Computed values

* surface-bound NbI on silicon-terminated NbSi2(10-12): RPBE//rev-vdW-DF2 (remark: the same calculation in rev-vdW-DF2 missed its lab check) formation energy relative to Nb(s), HI(g) and H2(g) -1.93 eV
* initially bare Cu(110), after adsorbing 8.4 F per nm², reaction F(g) → F(surface), 0.72 nm² cell: rev-vdW-DF2//r2SCAN+rVV10 (remark: r2SCAN+rVV10 missed its lab check) coverage-averaged reaction energy, 0 → this coverage -4.09 eV
* amorphous Al2O3 surface with an OH density of 7.2 nm⁻², Mo(CO)6 adsorbed on a full inhibitor layer of methanesulfonic acid (bound by MeSO3H + OH* → CH3SO3* + H2O; 3.6 per nm²), cell footprint 1.11 nm²: r2SCAN+rVV10 (remark: not checked against measurements; one patch of a glass that a learned potential made; the slab has a lower form) molecular ΔE_ads (negative for binding) -0.52 eV
* amorphous SiO2 functionalized with Si-CH3 at 4.1 groups per nm², etch step (*O)3Si(CH3) + HCl(g) → (*O)2SiCl(CH3) + *OH (HCl breaking the Si-O back bond), Si site, reactant r(Si-O) = 1.61, 1.64, 1.66 Å and r(Si-C) = 1.84 Å, rupture of the 1.66 Å bond, A_cell = 1.45 nm²: r2SCAN+rVV10 (remark: one patch of a glass that a learned potential made; one site of one small amorphous model) Si-Cl distance at the transition state (a bond that the reaction forms) 2.42 Å, O-H distance at the transition state (a bond that the reaction forms) 1.01 Å, scissile Cl–H bond length in the transition structure 1.91 angstrom, scissile Si–O bond length in the transition structure 1.97 angstrom